DFT results

We ran transition-state theory on optB88-vdW//r2SCAN+rVV10 on Mo(CO)6 adsorbed on a full inhibitor layer of 1-octanethiol (bound by OctSH → C8H17S* + ½ H2; 5.9 per nm²), less one molecule per cell, on clean Mo(110) (in-plane cell area 1.54 nm², pressure of the gas 10 Pa) (remark: not checked against measurements; the reference layer relaxed to a lower form; with estimated vibrations) and found that its log10(equilibrium coverage) of the molecularly adsorbed species at 250 °C, as a fraction of sites and with reactions neglected is -8.8.
When the rutile modification of TiO2 ((101) epitaxial film at a biaxial misfit strain of +0.5%, P1 phase) is calculated with PBEsol (remark: not checked against measurements; its symmetry isn't settled), the minimum Γ-point optical phonon wavenumber (24-atom cell, without LO/TO splitting) is 9 cm^-1 and the highest long-wavelength optical phonon frequency (24-atom cell, no longitudinal-transverse splitting) is 789 cm^-1.
When the reaction TiI4* + Si* → TiI3* + SiI* on Si/Ti-terminated C54-TiSi2(131) (axes a < b < c) is calculated with optB88-vdW//rev-vdW-DF2 (remark: the same calculation in rev-vdW-DF2 missed its lab check; close to its periodic image, so may depend on the cell's size), the barrier height from the separately adsorbed reactants is 1.10 eV.
When Cr(Ga) in gallium monophosphide is calculated with HSE06 (remark: this method missed its lab check on levels), the zero-phonon line for electron capture in charge state 0 is 1.26 eV, the Franck–Condon relaxation energy on electron trapping by the 0 charge state is 0.18 eV, the average phonon energy ⟨ħω⟩ for electron trapping at a defect of charge 0 is 32 meV, the lower-bound estimate of the Huang–Rhys parameter S for electron trapping in charge state 0 is 5.8, the classical barrier for nonradiative electron capture in the 0 charge state is 1.56 eV and the peak emission energy E_em for electron capture at charge 0 (if radiative) is 1.08 eV.
When β1-NiZn (single-crystalline, (100) top surface, I ∥ [010], specularity parameter p = 0 at all surfaces) is calculated with r2SCAN + a Boltzmann size-effect model (remark: not checked against measurements; its bulk resistivity comes from a calculation that missed its lab check), the 295 K resistivity of a square nanowire, 5 nm × 5 nm cross-section is 43.7 uOhm cm, the 295 K resistivity of a square nanowire, 10 nm × 10 nm cross-section is 24.4 uOhm cm and the 295 K resistivity of a square nanowire, 20 nm × 20 nm cross-section is 14.5 uOhm cm.
When dissociative electron capture by Ca(O2CH) to form Ca + O2CH⁻ in the gas phase is calculated with r2SCAN-D4//ωB97X-D3(BJ) (remark: not checked against measurements), the thermodynamic threshold energy at 0 K is 1.61 eV.
We ran HSE06 on r2SCAN geometries on Co dissolved interstitially in low-k organosilicate glass (SiCOH) with two CH3 groups for every three Si (-1 charge state, Fermi level at the middle of the gap, averaged over supercells using the most stable site in each) (remark: not checked against measurements; the glass is a bond-switching model) and found that its solution energy relative to a free Co atom is 1.40 eV.
We ran r2SCAN+rVV10 on polar o-Hf0.5Zr0.5O2 with 6.25% of the cations replaced by Sc and 1.56% of the O sites left vacant as compensation ((001) film, -2% biaxial strain, Hf15Zr15Sc2O63 SQS cell, homogeneous polarization switching via Pbcm with O crossing the cation planes) (remark: this method missed its lab check; real films switch at far lower fields) and found that its forward-switching intrinsic E_c, from the steepest gradient of the energy–polarization path is 18.5 MV/cm and its ideal coercive field from the steepest point of the switching energy profile, backward is 18.7 MV/cm.
When Cd(Si) in alpha-trisilicon tetranitride in P31c, No. 159 (Wyckoff position 6c, coordinated by 4 N at an average distance of 1.73 Å, most favourable growth conditions, Δμ_Cd = 0 eV and Δμ_Si = -1.6 eV relative to the elemental phases) is calculated with r2SCAN with HSE06 band edges + a polaron self-interaction correction (remark: not converged with the cell's size; not checked against measurements), the charge-state -1 formation energy (E_F at the VB maximum) is 8.42 eV.
When an O atom (bonded to 2 Ga and 1 Zn; 3.85 Å from the defect) at an O vacancy holding one H (charge -1; as H on metal; the missing O was bonded to 1 In, 1 Ga and 1 Zn; nearest metals Zn at 1.8 Å, In at 2.4 Å, Ga at 2.8 Å, In at 2.9 Å and Zn at 3.0 Å) in amorphous InGaZnO4 of low density (5.53 g/cm³) is calculated with HSE06 on r2SCAN geometries (remark: such values missed their lab check; a learned potential made the glass; metals trap two of the electrons, and in HSE06 such forms are almost never as stable as charge +1; includes a lasting rearrangement of the glass), the oxygen-17 quadrupolar coupling C_Q is 5.48 MHz.
We ran r2SCAN+rVV10 on the reaction As2(g) → As2* (adsorption of a growth species) on clean Si(001)-2x1 (slab model with a 2.36 nm² lateral cell) (remark: not checked against measurements) and found that its E_ad (< 0 for a bound adsorbate) is -4.20 eV.
When EtOH adsorbed on chlorinated monoclinic HfO2(-111), with 2.3 terminal Cl and 6.9 bridging Cl per nm² (not dissociated, surface concentration 0.76E14 cm-2) is calculated with r2SCAN+rVV10, the shortest O-Hf bond length between adsorbate and surface is 2.41 Å, the shortest O-H···Cl hydrogen bond length, from adsorbate H to acceptor Cl is 2.21 Å, the largest change in C–O bond distance upon adsorption is 0.023 Å and the largest change in O–H bond distance upon adsorption is 0.020 Å.
We ran RPBE//rev-vdW-DF2 on SiBr3CH3 on the Si-terminated (110) surface of Mo3Si (remark: the same calculation in rev-vdW-DF2 missed its lab check; an adsorbed state has a lower form, perhaps behind a barrier) and found that its adsorption energy ΔE_ads (exothermic negative) is 0.37 eV and its E_f (vs. CH4(g), SiH4(g), HBr(g), H2(g)) is -1.50 eV.
We ran scalar-relativistic LDA on a free pair of neutral lithium and strontium atoms (lowest state found, E(AB) − E(A) − E(B)) (remark: not checked against measurements) and found that its pair potential V(r) at r = 0.8 Å is 74.14 eV, its pair potential V(r) at r = 0.9 Å is 50.73 eV, its pair potential V(r) at r = 1 Å is 35.03 eV, its pair potential V(r) at r = 1.1 Å is 24.28 eV, its pair potential V(r) at r = 1.2 Å is 16.93 eV and its pair potential V(r) at r = 1.3 Å is 11.95 eV.
When a Si atom (bonded to 2 Si at 2.33 to 2.34 Å and 1 Ge at 2.35 Å; 0.0 Å from the defect's centre; 0.6 Å into the Si0.75Ge0.25 from the interface) at a Si dangling bond (backed by two Si and one Ge) (charge -1; 0.6 Å into the Si0.75Ge0.25 from the interface) in a stack of SiO2/Si0.75Ge0.25(110) system with the in-plane lattice parameter fixed to that of Si is calculated with PBEsol ΔSCF on HSE06 geometries (remark: atoms' shifts narrowly missed their lab check; one small model of the interface; the frozen core made Si's shifts 12% too large in test molecules), the Si 2p core-level shift (CLS) from the mean binding energy inside the Si0.75Ge0.25 in the absence of the defect is -1.53 eV, the Si 2p binding energy shift due to initial-state effects, relative to the line averaged over the Si0.75Ge0.25 interior before the defect is introduced is -1.53 eV and the final-state contribution to the Si 2p binding-energy shift relative to the mean line inside defect-free Si0.75Ge0.25 is 0.00 eV.
We ran ωB97M-V//ωB97X-D3(BJ) on the gas-phase ion-pair formation e⁻ + SnCl3(NCO) → SnCl3⁺ + NCO⁻ + e⁻ (remark: not checked against measurements) and found that its thermodynamic threshold energy at 0 K is 8.66 eV.
We ran r²SCAN on polar o-Hf0.5Zr0.5O2 with 12.5% of the cations replaced by Y and 3.12% of the O sites left vacant as compensation ((111) layer strained biaxially by 0%, random alloy modelled by a single Hf14Zr14Y4O62 SQS, no domain walls, long axis as 1 and polarization direction as 3, fluorite taken as the nonpolar reference) (remark: not checked against measurements) and found that its second-order elastic constant C44 is 73 GPa, its second-order elastic constant C55 is 58 GPa and its second-order elastic constant C66 is 96 GPa.
We ran scalar-relativistic MP2 on a free pair of neutral lithium and nickel atoms (lowest state found, E(AB) − E(A) − E(B)) (remark: not checked against measurements; less sure, as one determinant describes the pair poorly) and found that its pair potential V(r) at r = 1 Å is 11.99 eV, its pair potential V(r) at r = 1.1 Å is 7.777 eV and its pair potential V(r) at r = 1.2 Å is 5.173 eV.
When cyclo[CH2CH2CH2CH2CHCH]* on Ru(10-11) is calculated with detailed balance with unit sticking on r2SCAN+rVV10//rev-vdW-DF2 (remark: the same calculation in rev-vdW-DF2 missed its lab check on binding energies), the log10 of the desorption rate constant in s⁻¹ at 200 °C is -4.3, the log10 of the desorption rate constant in s⁻¹ at 300 °C is -0.5 and the log10 of the desorption rate constant in s⁻¹ at 400 °C is 2.1.
When the reaction SiI3OC(CH3)(CHC(CH3)(O))* → SiI2OC(CH3)(CHC(CH3)(O))* + I* on Si-terminated IrSi(011) (axes b < a < c) is calculated with harmonic transition-state theory on r2SCAN+rVV10//rev-vdW-DF2 (remark: the same calculation in rev-vdW-DF2 missed its lab check on barriers; the barrier may be too low, as DFT didn't follow the whole path), the base-10 logarithm of the per-site reverse rate constant in s⁻¹ at 300 °C and unit coverages is -8.6 and the log10 of the reactive sticking coefficient at 300 °C is 0.0.
We ran DD-RSH-CAM on Ti(i) in YAG (yttrium aluminium garnet) in Ia-3d, No. 230 (remark: a lower state may be missing; this method missed its lab check) and found that its maximum stable charge state, q_max is 4 e and its lowest thermodynamically stable charge state is -2 e.
When a Ga atom (neighbours O at 1.83, 1.91, 1.92, 1.99 and 2.16 Å; nearest metal Ga at 2.84 Å; 4.91 Å from the defect) at an O vacancy (charge +1; the missing O was bonded to 2 Ga and 1 Zn; nearest metals Ga at 1.4 Å, Ga at 1.8 Å, Zn at 2.6 Å, Ga at 3.5 Å and Zn at 3.6 Å) in amorphous Ga-Zn oxide (Ga:Zn = 2:1) is calculated with LAK on r2SCAN geometries (remark: not checked against measurements; a learned potential made the glass; the isotropic part lacks core polarization; this form is never the stable one in HSE06), the a_iso for ⁶⁹Ga is 11.8 MHz, the ⁶⁹Ga hyperfine tensor principal component with the smallest absolute value is 10.6 MHz, the ⁶⁹Ga hyperfine principal value (intermediate in magnitude) is 10.9 MHz and the largest-magnitude ⁶⁹Ga A-tensor principal component is 13.8 MHz.
When a free-standing (11-20) film of 10 cation layers cut from wurtzite (P63mc) AlN (with 3 H2O taken up on each face per 27 Å² cell) is calculated with LDA on r2SCAN+rVV10 geometries (remark: not checked against measurements), the energy with respect to bulk wurtzite (P63mc) and gas-phase H2O at 0 K is -438.5 meV per cation.
When the reaction Si-O + H2O → Si-OH + H-O of one molecule with one Si-O bond in amorphous SiO2 with one OH group per six Si atoms (Si36O75H6 model) (a single typical 1.61 Å bond between the attacked Si (bound to 4 O) and the leaving O (bound to 2 Si, bond angle 171°)) is calculated with PBE0-D3(BJ) on r2SCAN+rVV10 geometries (remark: the glass is a bond-switching model), the calculated HOMO–LUMO gap at Γ of the initial molecule-free cell is 8.32 eV, the calculated Γ-point electronic gap of the cell in the initial state (molecule in place, not yet reacted) is 8.10 eV, the calculated transition-state band gap at Γ is 8.13 eV and the calculated HOMO–LUMO gap of the product cell at Γ is 8.21 eV.